Q: What does RPBE//rev-vdW-DF2 give for the transfer of one hydrogen atom from adsorbed Mo(NH2)I4 to the Mo/N-terminated β-Mo2N(001) surface to leave adsorbed Mo(NH)I4 (remark: this method puts whole depositions too far uphill; a pose with a barely broken bond is lower; close to its periodic image, so may depend on the cell's size)?
A: The reaction energy with each species adsorbed separately is 0.23 eV.

Q: What does HSE06-D3(BJ)//r2SCAN+rVV10 give for the reaction O-H* + MoO2Cl2 → O-MoO2Cl* + HCl at a full inhibitor layer of trimethoxy(propyl)silane (bound by Si(nPr)(OMe)3 + H* → SiC5H13O2* + CH4O; 2.3 per nm²), less one molecule per cell, on hydroxylated monoclinic ZrO2(-111), with 4.5 bridging OH per nm² (1.33 nm² cell) (remark: not checked against measurements)?
A: The reaction energy from the separated reactants to the adsorbed products is -2.50 eV and the ΔEr for non-interacting reactants going to non-interacting products is -2.01 eV.

Task: estimate the optB88-vdW//rev-vdW-DF2 result for cleavage of chlorine from surface-bound SiClI2, with SiI2 and Cl both staying adsorbed, on CoSi2(111) terminated by silicon (remark: not checked against measurements).
Answer: reaction energy with each species adsorbed separately 0.02 eV

Q: What does r2SCAN+rVV10//rev-vdW-DF2 give for the surface reaction Ta(NH3)Br5(a) → Ta(NH3)Br4(a) + Br(a) on the N termination of ε-TaN(10-11) (remark: this method puts whole depositions too far uphill)?
A: The reaction energy with each species adsorbed separately is -3.74 eV.

Task: estimate the r2SCAN+rVV10 result for the reaction Ru(EtCp)(NC4H4) → C11H12NRu* + H* (by C-H scission; Ru(EtCp)(NC4H4) = (ethylcyclopentadienyl)(pyrrolyl)ruthenium) on bare Mo(110) surface (slab cell with a surface area of 1.12 nm²) (remark: not checked against measurements).
Answer: energy of the adsorbed products relative to the separated reactants, with surface annealing -5.29 eV

Q: What does RPBE//r2SCAN+rVV10 give for the reaction GeH4 → GeH3* + H* (dissociative adsorption) on bare Ru(0001) surface (lateral cell area of 1.01 nm²) (remark: not checked against measurements; other bonds change too)?
A: The reaction energy with the separated reactants as the zero of energy, to the product is -2.79 eV.

Q: What does RPBE//rev-vdW-DF2 give for the reaction Ti(NH2)F2* → Ti(NH2)F* + F* on N/Ti-terminated TiN(100) (remark: this method puts whole depositions too far uphill)?
A: The reaction energy with each species adsorbed separately is 0.53 eV.

Q: What does r2SCAN+rVV10//rev-vdW-DF2 give for *Al(CH3CH(CH2)CH3)2(Me-amd) → *Al(CH3CH(CH2)CH3)2 + *Me-amd over Al3Sc(111) (Al/Sc-terminated) (Me-amd: N,N'-dimethylacetamidinate) (remark: this method puts whole depositions too far uphill)?
A: The reaction energy with each species adsorbed separately is -0.42 eV.

Task: estimate the optB88-vdW//rev-vdW-DF2 result for cleavage of oxygen from surface-bound HCHO, with CH2 and O both staying adsorbed, on Al3Ti(110) terminated by aluminum (remark: not checked against measurements).
Answer: reaction energy with each species adsorbed separately -1.83 eV

Task: estimate the r2SCAN+rVV10 result for the reaction Si-CH3 + HF → Si-F + CH4 of one molecule with one Si-CH3 bond in organosilicate glass (SiCOH) with two methyl groups to three Si (modelled as Si27C18O45H54) (at one 1.83 Å bond picked for a low transition state, with the attacked Si bonded to 3 O and 1 C, and the leaving C to 3 H and 1 Si at angles of 109°, 110° and 113° to the bond) (remark: this method missed its lab check on reaction energies; the glass is a bond-switching model).
Answer: final-state energy relative to the free reactant molecule and pristine glass (by-product in the gas phase, negative if exoergic) -1.58 eV

Q: What does r2SCAN+rVV10 give for the reaction Mo(MeCp)(CO)2(NO) → Mo(MeCp)(CO)(NO)* + CO (Mo(MeCp)(CO)2(NO) = dicarbonyl(methylcyclopentadienyl)(nitrosyl)molybdenum) on amorphous TiO2 with 4.1 OH per nm² (1.46 nm² cell) (remark: not checked against measurements; one patch of a glass that a learned potential made)?
A: The reaction energy from the separated reactants to the adsorbed products is 0.22 eV, the ΔEr for non-interacting reactants going to non-interacting products is 0.35 eV, the reaction energy including product desorption, relative to the separated reactants, with the surface annealed is 0.21 eV and the E_des of the gaseous product is 0.13 eV.

Task: estimate the RPBE//rev-vdW-DF2 result for the surface reaction SiIOC(CH3)(CHC(CH3)(O))(ads) → acac(ads) + SiI(ads) on CsCl-type RuSi(110) with Ru/Si termination (acac: acetylacetonate) (remark: not checked against measurements).
Answer: reaction energy with each species adsorbed separately 0.28 eV

Q: What does optB88-vdW//r2SCAN+rVV10 give for the reaction Hf(NMe2)4 → Hf(NMe2)3* + NMe2* (Hf(NMe2)4 = tetrakis(dimethylamido)hafnium) at a full inhibitor layer of aniline (bound by aniline + OH* → C6H6N* + H2O; 2.7 per nm²) on amorphous MoO3 with 4.1 OH per nm² (a model of molybdenum's native oxide) (1.46 nm² cell) (remark: not checked against measurements; one patch of a glass that a learned potential made)?
A: The reaction energy from the separated reactants to the adsorbed products is -1.94 eV.

Task: estimate the ωB97M-V//r2SCAN+rVV10 result for the reaction O-H* + HfCp2Cl2 → O-Hf(C5H5)Cl2* + CpH (HfCp2Cl2 = dichlorobis(cyclopentadienyl)hafnium) at a full inhibitor layer of (dimethylamino)trimethylsilane (bound by SiMe3(NMe2) + H* → SiC3H9* + C2H7N; 2.8 per nm²) on non-crystalline SiO2 with 4.1 surface OH groups per square nanometer (slab cell with a surface area of 1.45 nm²) (remark: not checked against measurements; one patch of a glass that a learned potential made; the slab has a lower form).
Answer: ΔEr for non-interacting reactants going to non-interacting products 0.66 eV

Task: estimate the optB88-vdW//r2SCAN+rVV10 result for the reaction O-H* + Ru(EtCp)(dmpd) → O-Ru(dmpd)* + EtCpH (Ru(EtCp)(dmpd) = (2,4-dimethylpentadienyl)(ethylcyclopentadienyl)ruthenium) on model native oxide of Cu: Cu2O(100), bridging OH coverage 5.6 per nm² (slab cell with a surface area of 1.43 nm²) (remark: not checked against measurements).
Answer: reaction energy from the separated reactants to the adsorbed products 0.00 eV, ΔEr for non-interacting reactants going to non-interacting products 1.26 eV, reaction energy including product desorption, relative to the separated reactants, with the surface annealed 0.93 eV and E_des of the gaseous product 1.26 eV

Task: estimate the rev-vdW-DF2 result for the reaction Ta(CH3CH(CH2)CH3)F4* + H* → TaF4* + CH3CH(CH3)CH3* on Al-terminated Al3Ta(110) (remark: this method puts whole depositions too far uphill).
Answer: reaction energy with each species adsorbed separately -0.77 eV

Task: estimate the rev-vdW-DF2//r2SCAN+rVV10 result for the reaction O-[C4H12NSi]* + HfCpCl3 → O-Hf(C5H5)Cl2* + [C4H12NSi]Cl (HfCpCl3 = trichloro(cyclopentadienyl)hafnium) at a full inhibitor layer of bis(dimethylamino)dimethylsilane (bound by SiMe2(NMe2)2 + H* → SiC4H12N* + C2H7N; 1.7 per nm²) on amorphous HfO2 with 6.7 OH per nm² (1.19 nm² cell) (remark: not checked against measurements; one patch of a glass that a learned potential made).
Answer: reaction energy from the separated reactants to the adsorbed products 0.45 eV and ΔEr for non-interacting reactants going to non-interacting products 0.33 eV

Task: estimate the optB88-vdW//rev-vdW-DF2 result for Si3H8* → SiH3SiH2* + SiH3* on Si-terminated NiSi2(111) (remark: not checked against measurements).
Answer: reaction energy with each species adsorbed separately -0.97 eV

Q: What does rev-vdW-DF2//r2SCAN+rVV10 give for the etch step *Co + *Br → CoBr(g) (the Co is an adatom, and takes Br from the terrace) on Co(0001) with 1.2×10¹⁴ cm⁻² Br adsorbed on the terrace (A = 0.84 nm² per surface cell) (remark: not checked against measurements; the product is barely a minimum)?
A: The ΔE_rxn (to adsorbed products) is 0.29 eV.

Task: estimate the RPBE//rev-vdW-DF2 result for SiH4* → SiH3* + H* on Ir(111) precovered with 7.8 Si/nm² (lateral cell area: 1.03 nm²) (remark: not checked against measurements).
Answer: reaction energy with each species adsorbed separately -0.97 eV

Task: estimate the rev-vdW-DF2 result for COOH_ad → CO2_ad + H_ad on RhSi(011) (MnP-type, Si-terminated, axes b < a < c) (remark: not checked against measurements).
Answer: reaction energy with each species adsorbed separately -0.18 eV

Task: estimate the rev-vdW-DF2//r2SCAN+rVV10 result for the reaction triazole → C2H2N3* + H* (by N-H scission, opening one of the surface's Si-N bonds; triazole = 1,2,4-triazole) on amorphous Si3N4 with 4.3 NH2 and 4.3 NH per nm² (1.16 nm² cell) (remark: not checked against measurements; its edge-sharing tetrahedra may be unusually reactive; one patch of a glass that a learned potential made; the slab has a lower form).
Answer: reaction energy from the separated reactants to the adsorbed products -0.85 eV

Task: estimate the r2SCAN+rVV10//rev-vdW-DF2 result for SiBrN(CH3)2* → SiN(CH3)2* + Br* on the Si-terminated (10-11) surface of hexagonal MoSi2 (remark: not checked against measurements; the surface itself rearranges).
Answer: reaction energy with each species adsorbed separately -0.44 eV

Q: What does r2SCAN+rVV10//rev-vdW-DF2 give for the reaction cyclo[CH(O)CHCHCHCH]* + O* → cyclo[CCHCH(O)CHCH]* + OH* on W(110) (remark: not checked against measurements)?
A: The reaction energy with each species adsorbed separately is 1.14 eV.

Q: What does RPBE//rev-vdW-DF2 give for cleavage of hydrogen from surface-bound CH3CH, with CH3C and H both staying adsorbed, on NbSi2(10-12) terminated by silicon (remark: not checked against measurements)?
A: The reaction energy with each species adsorbed separately is -0.12 eV.

Q: What does ωB97M-V//r2SCAN+rVV10 with a CCSD(T) cluster correction give for the reaction Br* + H* → HBr(g) (recombinative desorption) at the two atoms of one dimer (Si-Br and Ge-H) on otherwise H-saturated Si(001)(2×1) (lateral cell area of 2.36 nm²) (remark: not checked against measurements)?
A: The energy of reaction to the separated products is 2.80 eV.

Q: What does optB88-vdW//rev-vdW-DF2 give for the reaction H2* → 2 H* on Rh(111) precovered with 2.0 CH2CHCH2 per nm² (1.01 nm² cell) (remark: not checked against measurements; it may split as it lands)?
A: The reaction energy with each species adsorbed separately is -0.58 eV.

Task: estimate the HSE06-D3(BJ)//r2SCAN+rVV10 result for the reaction CH3* → CH2* + H* (decomposition of an adsorbed fragment; the group's H moves to a surface C atom that is bonded to its site) at the two atoms of one dimer (C-CH3 and bare C) on otherwise H-covered diamond(001)-2×1 (lateral cell area of 1.01 nm²) (remark: not checked against measurements).
Answer: energy of reaction -0.25 eV

Task: estimate the rev-vdW-DF2 result for the reaction Al(CH3)2Cl2* → Al(CH3)Cl2* + CH3* on Al/Ni-terminated NiAl(110) (remark: this method puts whole depositions too far uphill).
Answer: reaction energy with each species adsorbed separately -0.30 eV

Task: estimate the RPBE//r2SCAN+rVV10 result for the ligand transfer O* + SF4 → O-SF3* + F*, which hands F to a top Co atom (originally bonded to 5 O) on (100)-oriented CoO with a clean surface (A = 1.42 nm² per surface cell) (remark: not checked against measurements).
Answer: reaction energy with the separated reactants as the zero of energy -0.32 eV and reaction energy from the separated reactants to the product, at the best site found -0.66 eV

Task: estimate the HSE06-D3(BJ)//r2SCAN+rVV10 result for the reaction Hacac → acac* + H* (by O-H scission; Hacac = acetylacetone (enol)) on non-crystalline Ta2O5 with 4.7 surface OH groups per square nanometer (slab cell with a surface area of 1.27 nm²) (remark: not checked against measurements; one patch of a glass that a learned potential made; the product is barely a minimum; the slab has a lower form).
Answer: reaction energy from the separated reactants to the adsorbed products -1.10 eV

Q: What does ωB97M-V//r2SCAN+rVV10 give for the reaction O-H* + O-MoO2Cl* → (O)2MoO2* + HCl (later ligand exchange; following O-H* + MoO2Cl2 → O-MoO2Cl* + HCl; the grafted Mo is bonded to one O and one OH of the surface) on non-crystalline InGaZnO4 with 6.9 surface OH per nm² (lateral cell area of 1.16 nm²) (remark: not checked against measurements; one patch of a glass that a learned potential made)?
A: The energy of reaction to the separated products is 0.99 eV, the reaction energy with products still adsorbed is 0.57 eV and the desorption energy of the gas-phase product is 0.41 eV.